Simulation summary

At the r²SCAN+rVV10 with HSE06 band edges level, P21/c Sr2B2O5(100) on I-42d CuGaS2(101) shows a valence band offset of the film with respect to the substrate of -2.63 eV and a conduction band offset of the film with respect to the substrate of 1.36 eV.

According to r²SCAN+rVV10 with HSE06 band edges, tetragonal SrBr2 (110) with a rhombohedral KLaS2 (0001) overlayer has a valence band offset of the film with respect to the substrate of 0.909 eV and a conduction band offset of the film with respect to the substrate of -1.15 eV.

According to r²SCAN+rVV10 with HSE06 band edges, cubic BaSnO3 (110) with an orthorhombic SrY2O4 (001) overlayer has a valence band offset of the film with respect to the substrate of 0.914 eV and a conduction band offset of the film with respect to the substrate of 3.63 eV.

At the r²SCAN+rVV10 with HSE06 band edges level, tetragonal ZnGa2Se4 (100) with a cubic MgAl2O4 (100) overlayer shows a valence band offset of the film with respect to the substrate of -2.84 eV and a conduction band offset of the film with respect to the substrate of 2.00 eV.

According to r²SCAN+rVV10 with HSE06 band edges, hexagonal WSe2 (0001) with an orthorhombic Ag2GeS3 (010) overlayer has a valence band offset of the film with respect to the substrate of -0.939 eV and a conduction band offset of the film with respect to the substrate of -0.734 eV.

At the r²SCAN+rVV10 with HSE06 band edges level, F-43m BP(111)B on P63/mmc Al5C3N(0001) shows a valence band offset of the film with respect to the substrate of 1.62 eV and a conduction band offset of the film with respect to the substrate of 1.27 eV.

At the r²SCAN+rVV10 with HSE06 band edges level, tetragonal AgInS2 (101) with a cubic NaI (110) overlayer shows a valence band offset of the film with respect to the substrate of -0.892 eV and a conduction band offset of the film with respect to the substrate of 2.12 eV.

At the r²SCAN+rVV10 with HSE06 band edges level, monoclinic TaON (100) with a rhombohedral CdCN2 (01-12) overlayer shows a valence band offset of the film with respect to the substrate of 0.966 eV and a conduction band offset of the film with respect to the substrate of 1.49 eV.